Calculations on LuAl in Pbcm with r2SCAN yield a density of 7.68 g/cm3, a formation energy with respect to competing phases of -11 meV/atom, a cohesive energy (E_coh) of 4.40 eV atom⁻¹ and a N(EF) of 0.69 per eV per atom.
Calculations on Ti6CN in P-31c with r2SCAN+DMFT at 600 K with a fixed double counting, paramagnetic yield a DMFT-calculated electronic gap of the paramagnet of 0.0 eV, a m*/m_band (DMFT) of 1.17, a Sommerfeld constant per formula unit calculated within DMFT of 17.3 mJ/(mol K²), a maximum root-mean-square z component of the instantaneous local moment in DMFT of 1.58 Bohr magnetons and a max. long-lived local moment mz (DMFT, PM phase) of 0.10 Bohr magnetons.
With r2SCAN, we obtain for the (131) facet of Zr3AlO in Cmcm, no. 63 a γ_surf of 1.8 J m-2.
Calculations on the (210) facet of Ba2HgS3 in Pnma, no. 62 with r2SCAN yield a γ_surf of 0.4 J m-2.
Calculations on FeAsO3 in Pnma, no. 62 with r2SCAN+U yield a magnetic moment of 0.0 Bohr magnetons per atom.
Calculations on the (101) facet of Pt12Si5 in I4/m, no. 87 with r2SCAN (remark: perhaps lowered by a distortion) yield a γ_surf of 1.3 J m-2.
With r2SCAN, we obtain for D019 La3Al a magnetic moment of 0.0 Bohr magnetons per atom.
With r2SCAN, we obtain for the (114) facet of ZrTi2Al5 in I4/mmm, no. 139 a γ_surf of 1.7 J m-2.